At the hybrid DFT (HSE06) level, ZnIn₂SnSb₄ [Amm2] (remark: doubtful: it includes the strain energy of another functional's geometry) shows an energy relative to the I-42m order of 10.67 meV/atom. At the hybrid DFT (HSE06) level, Cd₄AsSe₂I [Ama2] shows an energy relative to the I-42m order of 6.448 meV/atom. At the SCAN+rVV10 level, Cu2HgSnS4 [Ama2] (remark: doubtful: it includes the strain energy of another functional's geometry) shows an energy relative to the I-42m order of 70.25 meV/atom. According to DFT (PBEsol), ordered CuIn₀.₅Ga₀.₅Te₂ [Pmm2] has an energy relative to the I-42m order of 2.068 meV/atom. According to DFT (PBEsol), MgIn2SnAs4 [P1] has an energy relative to the I-42m order of 5.812 meV/atom. At the hybrid DFT (HSE06) level, Ag₂Li₂TiS₄ [C2] (remark: doubtful: it includes the strain energy of another functional's geometry) shows an energy relative to the I-42m order of -18.53 meV/atom. At the sX-LDA level, FrRb₂TaTe₄ [I4̄2m] (I222-ordered) (remark: doubtful: it includes the strain energy of another functional's geometry) shows an energy relative to the I-42m order of 0.082 meV/atom. At the optPBE-vdW level, MgAgZn₂Se₄ [Ama2] (remark: doubtful: it includes the strain energy of another functional's geometry) shows an energy relative to the I-42m order of -11.46 meV/atom. According to LAK, LiNaAl2Se4 [Amm2] (remark: doubtful: it includes the strain energy of another functional's geometry) has an energy relative to the I-42m order of 6.320 meV/atom. According to r²SCAN+D3(BJ), BeCu₂SiS₄ [Aem2] has an energy relative to the I-42m order of -19.18 meV/atom. At the DFT (r2SCAN) level, MgCu₂TiTe₄ [Amm2] shows an energy relative to the I-42m order of 51.80 meV/atom. According to DFT (PBEsol), LiCuAg₂Cl₄ [Pmm2] has an energy relative to the I-42m order of 0.505 meV/atom. According to r²SCAN+rVV10, ordered In₀.₇₅Al₀.₂₅Sb [Amm2] (remark: doubtful: it includes the strain energy of another functional's geometry) has an energy relative to the I-42m order of 7.693 meV/atom. At the PBE0 level, ordered AlAs₀.₂₅Sb₀.₇₅ [Amm2] (remark: doubtful: it includes the strain energy of another functional's geometry) shows an energy relative to the I-42m order of 13.53 meV/atom. At the PET-OMat-S (machine-learned potential) level, Cu2InAlSe4 [C2] shows an energy relative to the I-42m order of 1.396 meV/atom. According to DFT (r2SCAN), Cd2SnGeAs4 [C2] has an energy relative to the I-42m order of -40.88 meV/atom. According to PET-MAD-S 1.6 (machine-learned potential), AgHg₂InSe₄ [C2] has an energy relative to the I-42m order of 2.512 meV/atom. According to BEEF-vdW, AgNaIn₂Te₄ [Amm2] has an energy relative to the I-42m order of 3.677 meV/atom. According to PBEsol+D3, MgLi2SiS4 [C2] has an energy relative to the I-42m order of -4.175 meV/atom. At the DFT (r2SCAN) level, ordered Cd₀.₇₅Hg₀.₂₅Te [Amm2] shows an energy relative to the I-42m order of -0.558 meV/atom. At the TPSS level, HfTi₂Pt₄Sb₄ [C2] (remark: doubtful: it includes the strain energy of another functional's geometry) shows an energy relative to the I-42m order of -3.056 meV/atom. At the M06-SX level, ordered HgSe₀.₅Te₀.₅ [P4̄m2] (remark: doubtful: it includes the strain energy of another functional's geometry) shows an energy relative to the I-42m order of 5.216 meV/atom. At the Stillinger-Weber (force field) level, Hg3ZnTe4 [Pmm2] shows an energy relative to the I-42m order of 1.321 meV/atom. According to SevenNet-l3i5 (machine-learned potential), ordered Mg₀.₂₅Hg₀.₇₅Se [Amm2] has an energy relative to the I-42m order of -2.059 meV/atom.